solid Co(C9H18N)4 (C9H18N has SMILES CC(C)(C)C(=[N-])C(C)(C)C), P-1 molecular crystal with 2 formula units in the primitive unit cell by rev-vdW-DF2 -> mean bond length ⟨d(Co–N)⟩ 1.784 Å, smallest intermolecular H–H separation 2.12 Å, smallest intermolecular C–C separation 3.46 Å, smallest intermolecular C–H separation 2.92 Å